Calculated properties

According to HSE06, AuBa$_2$O$_4$Sc (P4/mmm, no. 123) (keeping the Ba$_2$ScAgO$_4$ lattice) has a computed band gap of 3.10 eV.

According to GLLB-SC, Br$_2$ClSi (C2/m, no. 12) (external pressure of 2 GPa) has a computed smallest direct gap of 6.815 eV.